Calculated properties

When the complex of an interstitial O atom and a substitutional S_Ru defect in Ru (ruthenium) (No. 194) (96-site cell, 2.11 Å separation, no common host neighbours, O with 3 Ru neighbours) is calculated with r2SCAN (remark: not checked against measurements; the interaction reaches far, so further shells and periodic images may matter), the binding energy Eb (positive values indicate an attractive interaction) is 1.213 eV.